DFT results

the Hf2S(10-10) surface (P6_3/mmc) (5.9 Å thin film) was studied in PBE, where its γ_surf equals 2.01 J m⁻². The (110) surface of ZrTaC2 (P4/mmm) (6.9 Å film) was studied in PBEsol (remark: doubtful: it includes the strain energy of another functional's geometry), where its γ_surf equals 1.79 J m⁻². The (0001) surface of Fe2O3 (R-3c) (6.6 Å film) was studied in SevenNet-0 (machine-learned potential), where its γ_surf equals 0.99 J m⁻². Experiment gives Fe2O3 (R-3c) a mean surface energy of 1.35 J/m² (300 K). Within LDA, the (001) surface of B20 CoSi (P213) (6.6 Å film) (remark: doubtful: it includes the strain energy of another functional's geometry) is found to have a γ_surf of 2.36 J m⁻². the ScAlO3(11-20) surface (R3c) (10.1 Å thin film) was studied in MACE-MPA-0 (machine-learned potential), where its γ_surf equals 1.42 J m⁻². Within PBE, the Nb2AsP(010) surface (Imm2) (6.9 Å thin film) is found to have a γ_surf of 2.37 J m⁻². the ReSTe(001) surface (F-43m) (10.2 Å thin film) was studied in PBE, where its γ_surf equals 0.49 J m⁻². Within MACE-MPA-0 (machine-learned potential), the L10 PdPt(110) surface (13.6 Å thin film) is found to have a γ_surf of 1.92 J m⁻². Within PBE, the (11-20) surface of TaNbN2 (P-6m2) (8.9 Å film) (remark: doubtful: it includes the strain energy of another functional's geometry) is found to have a γ_surf of 2.54 J m⁻². Within PBE, the zinc-blende GaBi(110) surface (F-43m) (9.0 Å thin film) (remark: doubtful: it includes the strain energy of another functional's geometry) is found to have a γ_surf of 0.31 J m⁻². Within PBE, the CdZnSSe(11-20) surface (P3m1) (6.1 Å thin film) (remark: doubtful: it includes the strain energy of another functional's geometry) is found to have a γ_surf of 0.30 J m⁻². Within BKS (force field), a (0001)-oriented surface of low quartz (SiO2) (5.5 Å thin film) is found to have a γ_surf of 3.59 J m⁻². Experimentally, SiO2 (quartz, P3121) has a mean surface energy of 0.78 J/m² (powder). The (100) surface of Fe2Co4Ni (C2/m) (5.0 Å film) was studied in PET-OMat-S (machine-learned potential), where its γ_surf equals 2.56 J m⁻². the NiAs-type SnCu(10-10) surface (7.1 Å thin film) was studied in MACE-MPA-0 (machine-learned potential), where its γ_surf equals 0.62 J m⁻². Within PET-MAD-S 1.6 (machine-learned potential), the bcc In(001) surface (11.4 Å thin film) is found to have a γ_surf of 0.47 J m⁻². In experiments on In (I4/mmm), the mean surface energy is 0.63 J/m² (generally measured just below the melting point). Within PBEsol, the rock-salt SnC(001) surface (4.7 Å thin film) is found to have a γ_surf of 0.95 J m⁻². Within PBE+D3(BJ), the (100) surface of GaAl2As3 (I-4m2) (8.0 Å film) (remark: doubtful: it includes the strain energy of another functional's geometry) is found to have a γ_surf of 0.94 J m⁻². the Fe2CoNi(110) surface (Pmmm) (6.1 Å thin film) was studied in r2SCAN (remark: doubtful: it includes the strain energy of another functional's geometry), where its γ_surf equals 2.31 J m⁻². the Y2O3(010) surface (Pccn) (12.1 Å thin film) was studied in r2SCAN, where its γ_surf equals 0.66 J m⁻². Experimentally, Y2O3 (cubic, Ia-3) has a mean surface energy of 1.66 J/m² (surface enthalpy). the corundum-type Rh2O3(0001) surface (14.0 Å thin film) was studied in PBEsol (remark: doubtful: it includes the strain energy of another functional's geometry), where its γ_surf equals 1.50 J m⁻². the RuNi2Si6(10-10) surface (P-3m1) (6.7 Å thin film) was studied in PET-OMat-S (machine-learned potential), where its γ_surf equals 1.30 J m⁻². the AlTaO4(110) surface (I4_1md) (6.9 Å thin film) was studied in PBE, where its γ_surf equals 1.04 J m⁻². the HfMoSi(010) surface (Pnma) (6.9 Å thin film) was studied in PBE (remark: doubtful: it includes the strain energy of another functional's geometry), where its γ_surf equals 2.57 J m⁻². Within PBEsol+D3, the zinc-blende CdTe(110) surface (F-43m) (9.2 Å thin film) is found to have a γ_surf of 0.41 J m⁻². Within LDA, the (010) surface of ZnBi (Pbca) (7.9 Å film) is found to have a γ_surf of 0.25 J m⁻². Within PBE+D3, the KAlTe2(101) surface (I4/mcm) (10.7 Å thin film) (remark: doubtful: it includes the strain energy of another functional's geometry) is found to have a γ_surf of 0.48 J m⁻². The (001) surface of Mo (Im-3m) (11.0 Å film) was studied in WC (remark: doubtful: it includes the strain energy of another functional's geometry), where its γ_surf equals 3.69 J m⁻². As measured, Mo (bcc, Im-3m) has a mean surface energy of 2.2 J/m². The (110) surface of TeSe (P4/mmm) (11.5 Å film) was studied in PET-OMat-S (machine-learned potential), where its γ_surf equals 0.15 J m⁻². The (11-20) surface of ZrTiC2 (R-3m) (8.0 Å film) was studied in PET-OMAD-S (machine-learned potential), where its γ_surf equals 3.51 J m⁻². Within PBE, the Sr2ZrTiO6(100) surface (I4/m) (11.2 Å thin film) (remark: doubtful: it includes the strain energy of another functional's geometry) is found to have a γ_surf of 0.98 J m⁻². Within PBE+D3(BJ), the CdZn2S2Se(11-20) surface (P3m1) (5.9 Å thin film) (remark: doubtful: it includes the strain energy of another functional's geometry) is found to have a γ_surf of 0.53 J m⁻². Within PW91, the NaCl-type InAs(001) surface (8.5 Å thin film) is found to have a γ_surf of 0.39 J m⁻². When InAs (F-43m) is measured, the surface energy is 0.43 J/m² (single crystal, (110) face, indentation).